Simulation summary

Q: What does DFT-HSE06 give for Gaᵢ (q = 0) in Ag₃GaBi₃S₈ (R-3m) (30-site supercell, all Δμ = 0 relative to the elemental phases) (remark: doubtful: it includes the strain energy of another functional's geometry)?
A: The ΔEf is -1.46 eV.

Q: What does DFT-r2SCAN give for CaPt₄Ge₂ (P4₂/mnm)?
A: The a is 7.843 angstrom, the c is 3.927 angstrom, the D_calc is 13.28 g/cm^3, the average nearest-neighbor distance ⟨dNN⟩ is 2.578 angstrom and the separation of the closest pair of atoms is 2.502 angstrom.

Q: What does BEEF-vdW give for ThCuPO (P4/nmm)?
A: The density of states within about 0.2 eV of the Fermi energy is 0.048 states/eV per atom.

Task: estimate the DFT-PBEsol result for a (100) film of AgNiO2 (about 10 Å thick (on the ordered crystal's own axes), with Se for the outermost O).
Answer: theoretical band gap 0.00 eV

Q: What does PET-OMAD-S (machine-learned potential) give for Va_Pt (q = 0) (next to 6 Al and 3 Hf) in HfPtAl (P31m) (27-site supercell, all Δμ = 0 relative to the elemental phases)?
A: The ΔEf is 3.03 eV.

Q: What does DFT-PBEsol give for Hf_Sc in ScGeTaO₆ (P4₂nm) (substitution level 1/4)?
A: The substitution energy E_sub is 0.73 eV.

Task: estimate the r2SCAN+D3(BJ)-ATM result for ZrVSb (I4/mmm).
Answer: theoretical band gap 0.00 eV

Task: estimate the DFT-PBEsol result for a (110)-oriented surface of Ta₂SnO₆ (C2/m) (10.6 Å thick).
Answer: IP 7.11 eV

Task: estimate the DFT-r2SCAN result for the (100) surface of NbCo3 (Pmmn) (8.2 Å film).
Answer: total magnetic moment per atom 0.71 μB per atom

Task: estimate the DFT-HSE06 result for the (101) surface of W3B2 (P4/mbm) (5.6 Å film) (remark: doubtful: it includes the strain energy of another functional's geometry).
Answer: E_surf 3.59 J m⁻²

Task: estimate the DFT-r2SCAN result for Zr5TiGa2C2 (Amm2).
Answer: density of states within about 0.4 eV of the Fermi energy 0.649 states/eV per atom and alloy formation enthalpy from the Cmcm parent compounds Ti₃GaC and Zr₃GaC 22.79 meV/atom

Q: What does optB88-vdW give for Va_P (q = 0) (site 1 of 3) in InAlB₂P₄ (Pmm2) (32 atoms/cell)?
A: The total spin moment ms of the cell is 1 Bohr magnetons and the maximum local spin moment is 0.200 Bohr magnetons.